Q: What does r2SCAN ΔSCF on r2SCAN+rVV10 geometries give for a surface Hf atom (bonded to 5 O; 3.1 Å below the adsorbate-free surface's top heavy atom) beside reacted SiH2 (turned into H3OSi (with OH from the slab, on O)) on amorphous HfO₂ with 6.7 OH groups/nm² (surface coverage 0.84 nm⁻²) (remark: its lab check passed, but had no case like this; one small patch, and a learned potential made the glass; other products may be lower; less sure for a transition metal in a compound)?
A: The ΔBE_initial(Hf 4f7/2) vs. substrate peak is 0.09 eV.

Task: estimate the r2SCAN ΔSCF on r2SCAN+rVV10 geometries result for a Hf atom (bonded to 4 Cl, and to 2 O of the surface) of intact adsorbed HfCl4 on (111)-oriented silicon with its outermost atoms capped 1:1 by OH (surface coverage 0.87 nm⁻²) (remark: not checked against measurements; an idealized termination; less sure for a transition metal in a compound).
Answer: initial-state Hf 4f7/2 chemical shift referenced to Hf bonded to 4 Cl atoms in the free HfCl₄ molecule -0.87 eV